Simulation summary

- Sr5Sn2As6 [Pbam, no. 55], at 300 K: r2SCAN+rVV10 frequency at 50% cumulative lattice thermal conductivity 40 1/cm, frequency at 90% cumulative lattice thermal conductivity 100 1/cm
- TmWO4Cl [P-1, no. 2], at 600 K: r2SCAN frequency at 50% cumulative lattice thermal conductivity 43 1/cm, frequency at 90% cumulative lattice thermal conductivity 280 1/cm
- Cr2WF8 [P-1, no. 2], at 300 K: r2SCAN+U frequency at 50% cumulative lattice thermal conductivity 49 1/cm, frequency at 90% cumulative lattice thermal conductivity 239 1/cm
- Pd5Al3 [Pbam], at 300 K: r2SCAN frequency at 50% cumulative lattice thermal conductivity 64 1/cm, frequency at 90% cumulative lattice thermal conductivity 140 1/cm
- Sm2OSeF2 [P63/m, no. 176], at 600 K: r2SCAN frequency at 50% cumulative lattice thermal conductivity 52 1/cm, frequency at 90% cumulative lattice thermal conductivity 136 1/cm
- Sc2(SeO3)2(SeO4) [P21/c, no. 14], at 300 K: r2SCAN frequency at 50% cumulative lattice thermal conductivity 46 1/cm, frequency at 90% cumulative lattice thermal conductivity 666 1/cm
- Sr4AlRuO8 [Cmmm, no. 65], at 600 K: r2SCAN frequency at 50% cumulative lattice thermal conductivity 72 1/cm, frequency at 90% cumulative lattice thermal conductivity 355 1/cm
- pyrochlore Y2Mn2O7, at 600 K: r2SCAN+U frequency at 50% cumulative lattice thermal conductivity 70 1/cm, frequency at 90% cumulative lattice thermal conductivity 323 1/cm